Calculated properties

* LaSi2TaO8 (#119): MACE-MPA-0 (machine-learned potential) elastic stiffness constant C44 54.82 GPa, VRH Poisson's ratio 0.330, longitudinal sound velocity vl (polycrystalline) 6.857 km s⁻¹, transverse wave speed cT in a polycrystalline solid 3.458 km s⁻¹, θD from the mean sound velocity 502.8 K
* OsNbAg2O6 (#148): MACE-MPA-0 (machine-learned potential) elastic stiffness constant C44 62.76 GPa
* Al7Cu4Ni2Co2 (#156): MACE-MPA-0 (machine-learned potential) elastic stiffness constant C44 55.73 GPa, VRH Poisson's ratio 0.322, longitudinal sound velocity vl (polycrystalline) 5.918 km s⁻¹, transverse wave speed cT in a polycrystalline solid 3.032 km s⁻¹, θD from the mean sound velocity 418.5 K
* ordered InP0.4As0.4Sb0.2 (#160): SevenNet-0 (machine-learned potential) elastic stiffness constant C44 13.44 GPa, VRH Poisson's ratio 0.334, empirically predicted hardness HV 2.366 GPa, longitudinal sound velocity vl (polycrystalline) 3.510 km s⁻¹, transverse wave speed cT in a polycrystalline solid 1.753 km s⁻¹, θD from the mean sound velocity 189.4 K
* ZnSe (P63mc), on the lattice of ZnS: Stillinger-Weber (force field) elastic stiffness constant C44 66.39 GPa
* MoSeTe (#187): PET-OMat-S+D3(BJ) (machine-learned potential) elastic stiffness constant C44 20.72 GPa, VRH Poisson's ratio 0.245
* ZrN (P63/mmc): PET-MAD-S 1.6 (machine-learned potential) elastic stiffness constant C44 140.8 GPa
* Cd7SeTe6 (R-3m): PET-OMAD-S (machine-learned potential) elastic stiffness constant C44 31.42 GPa, VRH Poisson's ratio 0.322, longitudinal sound velocity vl (polycrystalline) 3.358 km s⁻¹, transverse wave speed cT in a polycrystalline solid 1.720 km s⁻¹, θD from the mean sound velocity 193.1 K
* magnesium oxide (#186): rigid-ion Morse (force field) elastic stiffness constant C44 29.20 GPa, VRH Poisson's ratio 0.384, longitudinal sound velocity vl (polycrystalline) 7.667 km s⁻¹, transverse wave speed cT in a polycrystalline solid 3.329 km s⁻¹, θD from the mean sound velocity 487.3 K; vs experimental value: MgO (Fm-3m): Debye temperature 950 K (calorimetric, from low-temperature heat capacity); MgO (phase not stated): Poisson's ratio 0.18 (zero pressure); MgO (rock salt, Fm-3m): longitudinal speed of sound 9.709 km/s (293 K, Hill average of single-crystal constants, resonance), transverse speed of sound 6.04 km/s (293 K, Hill average of single-crystal constants, resonance)
* AuCuCoSn (P3m1): PET-OMat-S (machine-learned potential) elastic stiffness constant C44 33.08 GPa, VRH Poisson's ratio 0.404, longitudinal sound velocity vl (polycrystalline) 3.467 km s⁻¹, transverse wave speed cT in a polycrystalline solid 1.394 km s⁻¹, θD from the mean sound velocity 181.1 K
* TaVC (P-3m1): MACE-MPA-0 (machine-learned potential) elastic stiffness constant C44 83.34 GPa, VRH Poisson's ratio 0.318, longitudinal sound velocity vl (polycrystalline) 6.233 km s⁻¹, transverse wave speed cT in a polycrystalline solid 3.221 km s⁻¹, θD from the mean sound velocity 462.7 K
* ordered AlAs0.5Sb0.5 (#156): PET-MAD-S 1.6 (machine-learned potential) elastic stiffness constant C44 27.48 GPa, VRH Poisson's ratio 0.267, empirically predicted hardness HV 4.879 GPa, longitudinal sound velocity vl (polycrystalline) 5.059 km s⁻¹, transverse wave speed cT in a polycrystalline solid 2.852 km s⁻¹, θD from the mean sound velocity 318.1 K
* ilmenite-type magnesium metagermanate, lattice fixed to that of MgTiO3: rigid-ion Morse (force field) elastic stiffness constant C44 42.73 GPa, VRH Poisson's ratio 0.278, longitudinal sound velocity vl (polycrystalline) 7.044 km s⁻¹, transverse wave speed cT in a polycrystalline solid 3.903 km s⁻¹, θD from the mean sound velocity 589.9 K; vs experimental value: unstrained MgGeO3 (ilmenite structure, R-3): longitudinal speed of sound 7.97 km/s (polycrystal), transverse speed of sound 4.21 km/s (polycrystal)
* AlWN2 (#194): PET-MAD-S 1.6 (machine-learned potential) elastic stiffness constant C44 151.5 GPa
* ordered Mg0.5Zn0.5O (#156): MACE-MPA-0 (machine-learned potential) elastic stiffness constant C44 41.14 GPa, VRH Poisson's ratio 0.345, longitudinal sound velocity vl (polycrystalline) 6.681 km s⁻¹, transverse wave speed cT in a polycrystalline solid 3.249 km s⁻¹, θD from the mean sound velocity 471.1 K
* CuCoMn2Sb2 (#115): MACE-MPA-0 (machine-learned potential) elastic stiffness constant C44 47.29 GPa